| compound | space group | case | theory | computed band gap [eV] | experiment |
|---|---|---|---|---|---|
| Mo4 Sc3 | I4/mmm | (100)-oriented surface, 6.3 Å thick layer | GGA-PBEsol | 0.00 | - |
| Ge1 Pt1 Ru3 Si3 | P4mm | (110)-oriented surface, 4.2 Å thick layer | HSE06 hybrid DFT | 0.00 | - |
| Ir1 Ni1 Pt4 Si4 | Pm | - | GGA-PBEsol | 0.00 | - |
| Ag1 Ni1 Pt4 | P4/mmm | - | HISS | 0.00 | - |
| Co1 Fe1 Ni3 | Cmcm | (001)-oriented surface, 5.2 Å thick layer | HISS | 0.00 | - |
| Bi1 Ca2 O6 P1 | Cmc21 | - | OFR2 | 3.62 | - |
| Ir1 Ni1 Sr1 Zn1 | R3m | (11-20)-oriented surface, 4.2 Å thick layer | HSE06 hybrid DFT | 0.00 | - |
| Co2 Ge4 Nb1 Ni2 W3 | Pm | - | r2SCAN+rVV10 | 0.00 | - |
| Br1 Ca3 Cl1 I1 P1 | Pmmm | - | PBEsol+D3(BJ) | 1.27 | - |
| N4 Ti3 Zr1 | I4/mmm | (100)-oriented surface, 4.3 Å thick layer | PBEsol+DMFT | 0.00 | - |
| Cl2 I4 Rb2 Tc1 | C2/m | (110)-oriented surface, 18.3 Å thick layer | r2SCAN meta-GGA | 0.00 | - |
| K1 Rh1 Se2 | P-3m1 | (10-10)-oriented surface, 13.2 Å thick layer | GW (G0W0@PBEsol) | 1.25 | - |
| Mo1 Pt4 | I4/m | (100)-oriented surface, 9.3 Å thick layer | r2SCAN meta-GGA | 0.00 | - |
| Pd3 Sc2 Sn2 | R3m | (11-20)-oriented surface, 6.8 Å thick layer | r2SCAN meta-GGA | 0.00 | - |
| Pd4 Sc2 Y1 Zn1 | R-3m | - | r2SCAN+SOC | 0.00 | - |
| Cr1 F6 Ge2 | P-1 | ultrathin sheet, 2 ML | HISS | 4.55 | - |
| Cr1 Zn1 Zr2 | P4/mmm | - | r2SCAN meta-GGA | 0.00 | - |
| Ca2 Sr1 Te3 | P-3m1 | (10-10)-oriented surface, 11.8 Å thick layer | r2SCAN meta-GGA | 1.04 | - |
| Ir1 Sn1 U1 | P-62m | - | r2SCAN meta-GGA | 0.00 | - |
| Ge1 S1 Se1 | P21/c | - | HSE12 | 3.50 | - |
| AcZnAsO | P4/nmm | (100) surface, 6.2 Å film | HSE06 hybrid DFT | 1.21 | - |
| Al1 As3 B1 Ga1 | Imm2 | - | HSE06 hybrid DFT | 1.36 | - |
| C2 Ta1 V1 | C2/m | (100)-oriented surface, 6.5 Å thick layer | PBEsol+DMFT | 0.00 | - |
| ThSi2-type YSi2 | - | (110)-oriented surface, 11.1 Å thick layer | HISS | 0.00 | bulk YSi2 (phase not stated): band gap 0 eV (metallic, no gap) |
| Co3 Ti1 | - | (0001)-oriented slab, thickness ≈ 8 Å, Ta substituted for the outermost Ti | DFT-LDA | 0.00 | - |
| TiPt | Pnma | (100) surface, 10.1 Å film | r2SCAN meta-GGA | 0.00 | - |
| SnPtS2Te2 | Imm2 | (010) surface, 7.8 Å film | HSE06 hybrid DFT | 0.61 | - |
| cementite-type Cr3C | - | (010)-oriented surface, 9.9 Å thick layer | HSE06 hybrid DFT | 0.00 | - |
| Pd3 Zr1 | I4/mmm | (100)-oriented surface, 5.9 Å thick layer | DFT-LDA | 0.00 | - |
| Pb8 S1 Se1 Te6 | P-1 | - | mBJ | 1.15 | - |
| La1 Ru1 | P63/mmc | - | DFT-LDA | 0.00 | - |
| La2STe2 | Cmc21 | (110) surface, 8.7 Å film | revTPSS | 1.25 | - |